When Rb2PtSe2 [Immm] is calculated with SOGGA, the lowest optical phonon frequency at Γ (imaginary shown as negative) is 53.14 cm-1. We ran SevenNet-l3i5 (machine-learned potential) on bixbyite Al2O3 and found that its lowest optical phonon frequency at Γ (imaginary shown as negative) is 231.2 cm-1. We ran DFT (r2SCAN) on FeWB4 [Immm] (remark: doubtful) and found that its lowest optical phonon frequency at Γ (imaginary shown as negative) is 104.9 cm-1. We ran rigid-ion Morse (force field) on alpha-quartz SiO2 [P3221] (+4.5% shear strain between [1-100] and [0001]) and found that its lowest optical phonon frequency at Γ (imaginary shown as negative) is 158.6 cm-1. When TaMoW3 [I4mm] is calculated with DFT (PBEsol), the lowest optical phonon frequency at Γ (imaginary shown as negative) is 105.1 cm-1, the phonon contribution to the basal-plane electrical resistivity at 300 K is 4.096 μΩ·cm, the phonon-limited resistivity along the c axis at 300 K is 4.824 μΩ·cm, the dimensionless electron–phonon coupling λel-ph is 0.163 and the electron MFP at 300 K is 28.78 nm. We ran PET-MAD-S 1.6 (machine-learned potential) on Ti3MoRu4 [Pmmm] and found that its lowest optical phonon frequency at Γ (imaginary shown as negative) is 80.22 cm-1. When Ag2HgSnSTe3 [Cm] is calculated with DFT (r2SCAN), the lowest optical phonon frequency at Γ (imaginary shown as negative) is 20.27 cm-1. We ran DFT (PBEsol) on SbAsV2O8 [P2] and found that its lowest optical phonon frequency at Γ (imaginary shown as negative) is -165.1 cm-1, its direction-averaged optical dielectric constant is 4.619 and its long-wavelength index of refraction (isotropic average) is 2.149. When rock-salt GaN (biaxially strained by -2% in the (111) plane) is calculated with DFT (PBEsol), the lowest optical phonon frequency at Γ (imaginary shown as negative) is 280.7 cm-1. We ran PET-OMat-S+D3(BJ) (machine-learned potential) on CGe2Si5 [I-42m] ([110]–[001] shear strain: +2.25%) and found that its lowest optical phonon frequency at Γ (imaginary shown as negative) is 136.9 cm-1. When Y2Se3 [P-3m1] is calculated with DFT (PBEsol), the lowest optical phonon frequency at Γ (imaginary shown as negative) is 76.35 cm-1, the direction-averaged optical dielectric constant is 8.992 and the long-wavelength index of refraction (isotropic average) is 2.999. When Mg3ZnTe4 [R-3m] is calculated with PET-MAD-S 1.6 (machine-learned potential), the lowest optical phonon frequency at Γ (imaginary shown as negative) is 25.05 cm-1.